Simulation summary

Within DFT-HSE06, Ba2Sc2O5 [No. 123] is found to have a theoretical band gap of 2.98 eV.

Within SevenNet-l3i5 (machine-learned potential), MnAgF6 [No. 148] is found to have a cell volume per atom of 14.2 Å3/atom.

Within DFT-r2SCAN, Pb2AlNbO6 [No. 225] (lattice parameters set to Ba2AlNbO6 values) is found to have a C44 of 107.1 GPa, a ν_H of 0.269, a polycrystalline longitudinal elastic wave velocity v_l of 5.634 km/s, a transverse acoustic velocity v_T in polycrystalline form of 3.167 km/s and a Debye temperature from elastic wave velocities of 450.0 K.

Within DFT (LDA), K4ThO4 [No. 12] (remark: doubtful) is found to have a harmonic mean of the directional hole effective masses of 3.012 mₑ.

Within DFT-PBEsol, MgZr3P [Pm-3m] is found to have a density of states within about 0.2 eV of the Fermi energy of 0.667 states/eV per atom, an isotropic shear modulus μ (Hill approximation) of 54.14 GPa, a Young's modulus (Voigt–Reuss–Hill average) of 137.7 GPa, a C11 of 247.8 GPa, a C12 of 26.89 GPa and a C44 of 32.12 GPa.

Within DFT-PBEsol, HfNiSi3 [P2/m] (-1.6% biaxial strain in the (100) plane) is found to have a density of states within about 0.2 eV of the Fermi energy of 0.181 states/eV per atom, a strain energy of 8.297 meV/atom and an average in-plane stress (tensile positive) of -5.817 GPa.

Within DFT-r2SCAN, AgCuSe [P63/mmc] is found to have a density of states within about 0.2 eV of the Fermi energy of 0.045 states/eV per atom.

YPdAu4 [No. 160] was studied in SCAN, where its density of states within about 0.2 eV of the Fermi energy equals 0.468 states/eV per atom.

Nb6Sn2As [No. 189] (lattice parameters set to Hf6Sn2As values) was studied in HSEsol, where its density of states within about 0.2 eV of the Fermi energy equals 0.663 states/eV per atom.

Within DFT-HSE06, ordered Mg0.5Hg0.5S [No. 8] (ε_biax = +2% in the (001) plane) is found to have a cell volume per atom of 24.6 Å3/atom.

MnFe3PdPt5 [Pmm2] (on the lattice of MnFe3PdNi5) was studied in DFT-PBEsol (remark: doubtful), where its mean nearest-neighbour distance equals 2.495 Å and its average distance from the Pt site to its 12 nearest neighbors equals 2.516 Å.

MgBi2O6 [No. 65] was studied in DFT-PBEsol, where its total-energy difference E − E(ordered P42/mnm) equals 50.89 meV/atom.

Within OFR2, Co2PtAl4 [No. 44] (remark: doubtful: it includes the strain energy of another functional's geometry) is found to have a formation enthalpy of -0.40 eV/atom.

Within DFT-HSE06, Pb2HfNbO6 [No. 139] is found to have a theoretical band gap of 0.00 eV.

Within PET-MAD-S 1.6 (machine-learned potential), CuCdAlTe3 [Cm] is found to have an isotropic shear modulus μ (Hill approximation) of 18.66 GPa, a Young's modulus (Voigt–Reuss–Hill average) of 49.45 GPa, a ν_H of 0.325, a polycrystalline longitudinal elastic wave velocity v_l of 3.638 km/s, a transverse acoustic velocity v_T in polycrystalline form of 1.851 km/s and a Debye temperature from elastic wave velocities of 199.3 K.

Within DFT-r2SCAN, K7AgO4 [Imm2] is found to have a ρ of 2.595 g/cc, a mean nearest-neighbour distance of 2.484 Å, a cell parameter a of 8.093 Å, a cell parameter along the b axis of 8.654 Å, a cell length c of 8.144 Å and an average distance from the Ag site to its 3 nearest neighbors of 2.361 Å.

Within evGW0@PBEsol, CsBiSe2 [No. 160] is found to have a theoretical band gap of 1.72 eV.

Within SevenNet-l3i5 (machine-learned potential), CoAl2TeO8 [Cmmm] is found to have a lowest zone-center optical phonon frequency (negative if imaginary) of 141.2 1/cm.

Within DFT-PBEsol, TiMoRu2 [No. 123] (ε_biax = +1.6% in the (100) plane) is found to have a cell volume per atom of 14.5 Å3/atom.

Within DFT-PBEsol, PbCdZnSe3 [No. 156] is found to have a cell volume per atom of 28.9 Å3/atom.

YSc2Pd3 [No. 123] was studied in PET-OMat-S (machine-learned potential), where its formation enthalpy equals -0.88 eV/atom.

Within DFT-PBEsol, IrCo2PtSi4 [No. 47] is found to have a cell volume per atom of 12.2 Å3/atom.

Within vdW-DF3-opt1, MoCoGaC [No. 164] is found to have a density of states within about 0.2 eV of the Fermi energy of 0.429 states/eV per atom.

Within DFT-r2SCAN, ordered In0.125Al0.875As0.875P0.125 [No. 8] is found to have a formation enthalpy of -0.60 eV/atom.

Within BEEF-vdW, BaZnO2 [No. 129] is found to have a formation enthalpy of -2.09 eV/atom.

Co2PtCu [No. 47] was studied in PET-OMat-S (machine-learned potential) (remark: without LO-TO splitting), where its maximum zone-center phonon frequency (no LO-TO splitting) equals 245 1/cm.

Ni7Pd2 [No. 189] was studied in DFT-r2SCAN (remark: doubtful: the result may have an error that comes from the set-up or the analysis; without LO-TO splitting), where its maximum zone-center phonon frequency (no LO-TO splitting) equals 272 1/cm.

CdSe [No. 225] (sheared by +1.8% between the [110] and [001] axes) was studied in HSEsol, where its strain energy equals 0.704 meV/atom and its shear stress σ_s equals 0.573 GPa.

Within DFT (LDA), Hf3B2 [No. 127] (remark: doubtful: it includes the strain energy of another functional's geometry) is found to have a formation enthalpy of -0.49 eV/atom.

Within HSE06+D3(BJ), Zr3S4Te2 [No. 12] is found to have a theoretical band gap of 0.00 eV.

Within DFT-HSE06, La3CuN3 [P4/mmm] is found to have a lowest zone-center optical phonon frequency (negative if imaginary) of 92.18 1/cm.

As measured, unstrained Fe3C (cementite, Pnma) has a saturation moment per atom of 1.2 μB (291 K, average per Fe atom at 18 C). epsilon carbide (Fe3C) (ε_biax = -2.25% in the (0001) plane, all other strains zero) was studied in SCAN, where its total magnetic moment per atom equals 1.60 μ_B/atom.